Calculated properties

Os2Al3 (I4/mmm), randomly placed Os atoms on Al sites, 6.0 per 100 lattice sites, or 10% of the Al sites, begun with parallel moments
functional: PBEsol
shortest distance from Os to the nearest Os: 2.48 Å
shortest distance from Os to the nearest Al: 2.46 Å
shortest distance from Al to the nearest Al: 2.62 Å

OsAl (Pm3̄m, No. 221), Al randomly substituted for Os, Os-site fraction 12%, overall site fraction 6.1/100
functional: PBEsol
shortest distance from Os to the nearest Os: 2.86 Å
shortest distance from Os to the nearest Al: 2.45 Å
shortest distance from Al to the nearest Al: 2.56 Å